| crystal | symmetry | system | theory | result |
|---|---|---|---|---|
| Cu4Si | I-42m, tetragonal | - | SOGGA | near-Fermi-level density of states (DOS, window half-width ≈ 0.2 eV) 0.165 states/eV per atom; direction-averaged ωp 4.008 eV; basal-plane Drude plasma energy ħω_p 3.919 eV; Drude plasma energy ħω_p along the c axis 4.180 eV; ρ × λ (directional average) 22.61 10⁻¹⁶ Ω m²; ab-plane ρ × λ 23.46 10⁻¹⁶ Ω m² |
| PbNb2GaSb2 | P-4m2, tetragonal | same cell size and shape as GeNb2GaSb2 | MS2 | near-Fermi-level density of states (DOS, window half-width ≈ 0.2 eV) 0.363 states/eV per atom |
| LaAu2ZnGe | I-4m2 | - | r2SCAN+SOC | near-Fermi-level density of states (DOS, window half-width ≈ 0.2 eV) 0.393 states/eV per atom |
| YPdGe2 | R-3m, rhombohedral | - | HSE06 | near-Fermi-level density of states (DOS, window half-width ≈ 0.2 eV) 0.263 states/eV per atom; mean magnitude of the group velocity on the Fermi surface 7.141 10⁵ m/s |
| AsTe | I4/mmm, tetragonal | - | r²SCAN | near-Fermi-level density of states (DOS, window half-width ≈ 0.2 eV) 0.345 states/eV per atom; mean magnitude of the group velocity on the Fermi surface 12.42 10⁵ m/s |
| La2ScGe2 | Immm | - | r²SCAN | near-Fermi-level density of states (DOS, window half-width ≈ 0.2 eV) 0.867 states/eV per atom; direction-averaged ωp 2.715 eV; ρ × λ (directional average) 23.36 10⁻¹⁶ Ω m² |
| HfIrAuIn | F-43m, cubic | - | HSE12s+SOC | near-Fermi-level density of states (DOS, window half-width ≈ 0.2 eV) 0.435 states/eV per atom; mean magnitude of the group velocity on the Fermi surface 6.189 10⁵ m/s |
| Sc3Zr | Pmm2 | - | SOGGA | near-Fermi-level density of states (DOS, window half-width ≈ 0.2 eV) 1.690 states/eV per atom; mean magnitude of the group velocity on the Fermi surface 1.816 10⁵ m/s; direction-averaged ωp 3.120 eV; ρ × λ (directional average) 12.47 10⁻¹⁶ Ω m² |